DFT results

Calculations on a surface Hf atom (bonded to 6 O, and to Cl of the adsorbate; 1.7 Å below the adsorbate-free surface's top heavy atom) beside reacted SiH3Cl (split into SiH3 (on Hf and O) and Cl (on Hf)) on hydroxylated monoclinic HfO₂ (1̄11) facet with 2.3 terminal OH and 2.3 μ-OH groups per nm² (0.76 nm⁻² coverage) with r2SCAN ΔSCF on r2SCAN+rVV10 geometries (remark: its lab check passed, but had no case like this; other products may be lower; less sure for a transition metal in a compound) yield a Hf 4f7/2 core-level shift with respect to the substrate line of 0.10 eV, an initial-state contribution to the Hf 4f7/2 core-level shift relative to the substrate peak of 0.06 eV and a final-state contribution to the Hf 4f7/2 core-level shift relative to the substrate peak of 0.04 eV.
With PBEsol ΔSCF on r2SCAN+rVV10 geometries, we obtain for a Hf atom (bonded to 4 O, and to O of the surface) of intact adsorbed Hf(OMe)4 on non-crystalline SiO₂ carrying 4.1 OH per nm² of surface (0.69 nm⁻² coverage) (remark: not checked against measurements; one small patch, and a learned potential made the glass; the surface is metastable, as it has a lower form; less sure for a transition metal in a compound) a core-level Hf 4f7/2 binding-energy shift (relative to Hf bonded to 4 O in gaseous Hf(OMe)4) of 0.41 eV.